First-principles data

crystal	symmetry	method	result
KZnNpS3	Cmcm	r2SCAN+rVV10	⟨q_Bader⟩(K) 0.84 e; ⟨q_Bader⟩(Zn) 0.83 e; ⟨q_Bader⟩(Np) 1.87 e; ⟨q_Bader⟩(S) -1.18 e
Ca5Cu2Rh2O12	#1	r2SCAN+U	⟨q_Bader⟩(Ca) 1.60 e; ⟨q_Bader⟩(Cu) 1.10 e; ⟨q_Bader⟩(Rh) 1.74 e; ⟨q_Bader⟩(O) -1.14 e
BaSrPd	#74	r2SCAN	⟨q_Bader⟩(Ba) 0.97 e; ⟨q_Bader⟩(Sr) 0.86 e; ⟨q_Bader⟩(Pd) -1.83 e
Pd4AuBi	#12	r2SCAN	⟨q_Bader⟩(Pd) -0.12 e; ⟨q_Bader⟩(Au) -0.25 e; ⟨q_Bader⟩(Bi) 0.72 e
La12Co6Ni	#204	r2SCAN	⟨q_Bader⟩(La) 0.82 e; ⟨q_Bader⟩(Co) -1.28 e; ⟨q_Bader⟩(Ni) -1.60 e
BaMg6Cd2	#123	r2SCAN	⟨q_Bader⟩(Ba) 1.20 e; ⟨q_Bader⟩(Mg) 0.43 e; ⟨q_Bader⟩(Cd) -1.88 e
Ba2RuIrO6	R-3m	r2SCAN	⟨q_Bader⟩(Ba) 1.62 e; ⟨q_Bader⟩(Ru) 1.84 e; ⟨q_Bader⟩(Ir) 1.62 e; ⟨q_Bader⟩(O) -1.12 e
NiPt2O6	P-31m	r2SCAN+U	⟨q_Bader⟩(Ni) 1.43 e; ⟨q_Bader⟩(Pt) 1.80 e; ⟨q_Bader⟩(O) -0.84 e
C4H4N6S4Zn	P212121	r2SCAN+rVV10	⟨q_Bader⟩(Zn) 1.10 e; ⟨q_Bader⟩(C) 0.70 e; ⟨q_Bader⟩(N) -0.97 e; ⟨q_Bader⟩(H) 0.47 e; ⟨q_Bader⟩(S) 0.00 e
Sr2Ag2Sn	#127	r2SCAN	⟨q_Bader⟩(Sr) 1.34 e; ⟨q_Bader⟩(Ag) -0.86 e; ⟨q_Bader⟩(Sn) -0.96 e
NbC2H6SeCl5	#36	r2SCAN+rVV10	⟨q_Bader⟩(Nb) 2.38 e; ⟨q_Bader⟩(C) -0.24 e; ⟨q_Bader⟩(H) 0.08 e; ⟨q_Bader⟩(Se) 0.20 e; ⟨q_Bader⟩(Cl) -0.52 e
FeRuBr6	#8	r2SCAN+U+rVV10	⟨q_Bader⟩(Fe) 1.35 e; ⟨q_Bader⟩(Ru) 0.96 e; ⟨q_Bader⟩(Br) -0.39 e
ordered Pd2Sn0.5Ge0.5	#62	r2SCAN	⟨q_Bader⟩(Pd) -0.29 e; ⟨q_Bader⟩(Sn) 0.71 e; ⟨q_Bader⟩(Ge) 0.45 e
Mg3Ga4Al	Pmma	r2SCAN	⟨q_Bader⟩(Mg) 1.53 e; ⟨q_Bader⟩(Ga) -1.22 e; ⟨q_Bader⟩(Al) 0.27 e
Mg3Pd4Zn4	I4/mmm	r2SCAN	⟨q_Bader⟩(Mg) 1.58 e; ⟨q_Bader⟩(Pd) -1.19 e; ⟨q_Bader⟩(Zn) 0.01 e
Co2NbIn	#225	r2SCAN	⟨q_Bader⟩(Co) -0.57 e; ⟨q_Bader⟩(Nb) 1.03 e; ⟨q_Bader⟩(In) 0.11 e
Ca5Au2Sb5	#12	r2SCAN+rVV10	⟨q_Bader⟩(Ca) 1.42 e; ⟨q_Bader⟩(Au) -0.97 e; ⟨q_Bader⟩(Sb) -1.03 e
Rb3TbY2S6	#12	r2SCAN+rVV10	⟨q_Bader⟩(Rb) 0.80 e; ⟨q_Bader⟩(Tb) 1.96 e; ⟨q_Bader⟩(Y) 2.04 e; ⟨q_Bader⟩(S) -1.41 e
Mg2ZrPd9	#123	r2SCAN	⟨q_Bader⟩(Mg) 1.61 e; ⟨q_Bader⟩(Zr) 1.82 e; ⟨q_Bader⟩(Pd) -0.56 e
NaFeV2O7	C2	r2SCAN+U	⟨q_Bader⟩(Na) 0.90 e; ⟨q_Bader⟩(Fe) 2.03 e; ⟨q_Bader⟩(V) 2.31 e; ⟨q_Bader⟩(O) -1.08 e
Y3Pd7P4	#12	r2SCAN	⟨q_Bader⟩(Y) 1.80 e; ⟨q_Bader⟩(Pd) -0.36 e; ⟨q_Bader⟩(P) -0.72 e
VPS4	#2	r2SCAN+rVV10	⟨q_Bader⟩(V) 1.51 e; ⟨q_Bader⟩(P) 1.58 e; ⟨q_Bader⟩(S) -0.77 e
ScTiNi	#62	r2SCAN	⟨q_Bader⟩(Sc) 1.44 e; ⟨q_Bader⟩(Ti) 1.02 e; ⟨q_Bader⟩(Ni) -2.46 e
Y3Ir2Ge4	C2/m	r2SCAN	⟨q_Bader⟩(Y) 1.74 e; ⟨q_Bader⟩(Ir) -1.57 e; ⟨q_Bader⟩(Ge) -0.52 e